[r²SCAN+rVV10] Mn adatom on Al(110): distance to the nearest Al atom (at the easiest hop's saddle) = 2.50 Å, height above the clean surface's outermost atom (at the easiest hop's saddle) = 1.13 Å, Bader charge (at the easiest hop's saddle) = -0.33 e, magnitude of its Hirshfeld spin moment (at the easiest hop's saddle) = 4.30 μB